PBEsol at r2SCAN's lattice predicts that N on O's site next to Si on Al's site in θ-Al2O3 (C2/m) (charge +1, at a 3-fold site of O, C1 symmetry) has a mean separation of the defect's silicon atom from 3 neighbouring oxygen atoms of 1.663 Å and a N-Si bond distance at the defect site of 1.715 Å.
PBEsol at r2SCAN's lattice gives La substituting for Hf complexed with Si substituting for Hf in monoclinic HfO2 (P21/c) (C1-symmetric defect with net charge -1) (remark: the structure may be metastable in r2SCAN) a mean separation of the defect's silicon atom from 3 neighbouring oxygen atoms of 1.666 Å.
PBEsol at r2SCAN's lattice gives N substituting for O complexed with Si substituting for Zr in monoclinic ZrO2 (P21/c) (C1-symmetric defect at the 4-fold O site, q = -1) a mean separation of the defect's silicon atom from 3 neighbouring oxygen atoms of 1.686 Å and a N-Si bond distance at the defect site of 1.766 Å.
RPBE at r2SCAN's lattice gives La substituting for Hf complexed with a Si-on-Hf antisite defect in HfSiO4 (I41/amd) (C1-symmetric defect with net charge -2) a mean separation of the defect's silicon atom from 3 neighbouring oxygen atoms of 1.767 Å.